Calculated properties

According to DFT (PBE), TaRe (#65) has a computed band gap of 0.0 eV.